First-principles data

Hf5CN4 (No. 139), neutral N vacancy (site 1 of 2), pure-element reservoirs, 50-atom supercell by r²SCAN (remark: doubtful) → E_f 3.72 eV
PtTe2 (Pa-3), neutral Pt vacancy, 24-atom cell, Pt-rich by r²SCAN (remark: doubtful) → E_f 0.51 eV
Na2IrF6 (P-31m), neutral Ir interstitial, 27-atom cell, from the pure elements by LDA (remark: doubtful: it includes the strain energy of another functional's geometry) → E_f 3.44 eV
ZnSe (R3m), neutral Se vacancy (site 4 of 4), 32-atom cell, Se-rich by HSE06 (remark: doubtful: it includes the strain energy of another functional's geometry) → E_f 3.77 eV
CaCuZnAl (No. 160), neutral Cu vacancy, pure-element reservoirs, 32-atom supercell by SevenNet-0 (machine-learned potential) → E_f 0.58 eV
Sr2PtH6 (No. 64), neutral H self-interstitial, pure-element reservoirs, 36-atom supercell by LDA (remark: doubtful: it includes the strain energy of another functional's geometry) → E_f 0.60 eV
CuS2 (No. 166), neutral Cu-on-S antisite defect, 24-atom supercell, Cu-rich conditions by r²SCAN → E_f 0.71 eV
Sr2MgAg4Ga3 (No. 115), neutral Ga self-interstitial, pure-element reservoirs, 30-atom supercell by r²SCAN → E_f 0.86 eV